DFT results

According to r2SCAN+U, Ni3TeO6 [R3] has a theoretical density of 6.36 g/cm3.

According to r2SCAN+rVV10, In2SnS [I-42d] has a theoretical density of 5.16 g/cm3, a formation energy ΔEcp relative to the most competing phases of 80 meV per atom, an atomization energy per atom of 3.22 eV per atom and a density of states at the Fermi level of 0.00 per eV per atom.

According to r2SCAN+rVV10, Bi3Mg2Sr2 [C2/m] has a theoretical density of 6.16 g/cm3, a formation energy ΔEcp relative to the most competing phases of 14 meV per atom and an atomization energy per atom of 2.98 eV per atom.

According to r2SCAN+rVV10, BaAl2O7B2 [R32] has a theoretical density of 3.04 g/cm3, a formation energy ΔEcp relative to the most competing phases of 45 meV per atom and an atomization energy per atom of 6.60 eV per atom.

At the r2SCAN level, Ru2CaSr3O9 [P21/c] shows a theoretical density of 5.48 g/cm3, a formation energy ΔEcp relative to the most competing phases of -31 meV per atom and an atomization energy per atom of 5.40 eV per atom.

At the r2SCAN+rVV10 level, CaBaTe4 [P4/nbm] shows a theoretical density of 5.50 g/cm3, a formation energy ΔEcp relative to the most competing phases of 34 meV per atom and an atomization energy per atom of 3.74 eV per atom.

According to r2SCANh, AgCu7In8Te16 [I-4] has a theoretical density of 5.95 g/cm3 and a formation energy ΔEcp relative to the most competing phases of 3 meV per atom.

According to r2SCAN+rVV10, corundum-type titanium sesquioxide has a theoretical density of 4.66 g/cm3, a formation energy ΔEcp relative to the most competing phases of 19 meV per atom and an atomization energy per atom of 6.90 eV per atom. Experimentally, Ti2O3 (R-3c) has a density of 4.6 g/cm³ (hexagonal, theoretical density) and a cohesive energy of 6.7 eV per atom (heat of atomization of crystalline solid).

At the rev-vdW-DF2 level, Sn4CaTe5 [I4/mmm] shows a theoretical density of 5.91 g/cm3 and a formation energy ΔEcp relative to the most competing phases of 10 meV per atom.

At the r2SCAN+rVV10 level, Rb2SiS3 [C2/m] shows a theoretical density of 2.82 g/cm3, a formation energy ΔEcp relative to the most competing phases of -40 meV per atom and an atomization energy per atom of 3.94 eV per atom.

At the r2SCAN+rVV10 level, Zn2MgS3 [Fdd2] shows a theoretical density of 3.41 g/cm3, a formation energy ΔEcp relative to the most competing phases of 31 meV per atom and an atomization energy per atom of 3.59 eV per atom.

At the r2SCAN level, SrAcAl [P63/mmc] shows a theoretical density of 5.33 g/cm3, a formation energy ΔEcp relative to the most competing phases of 47 meV per atom, an atomization energy per atom of 3.17 eV per atom and a density of states at the Fermi level of 0.19 per eV per atom.